| crystal | symmetry | theory | remark | enthalpy of formation [eV atom⁻¹] |
|---|---|---|---|---|
| HfPd₂Al | P4/mmm, no. 123 | GGA-PBEsol | - | -0.79 |
| YCr2GeSi | I4mm | DFT-LDA | not the ground state; doubtful: it includes the strain energy of another functional's geometry | -0.39 |
| Sc3HfSn2C2 | P3m1 | LAK | - | -0.71 |
| SnPbAuI7 | P1 | MS2 | doubtful: it includes the strain energy of another functional's geometry | -0.47 |